DFT results

amorphous InGaZnO4 of low density (5.24 g/cm³), In atom (bonded to 5 O at 2.04 to 2.28 Å), defect-free, quenched sample 2 / HSE06 on r²SCAN geometries (remark: such values missed their lab check, which had only other elements; a learned potential made the glass) / ¹¹⁵In nuclear quadrupole coupling constant (C_Q): 160 MHz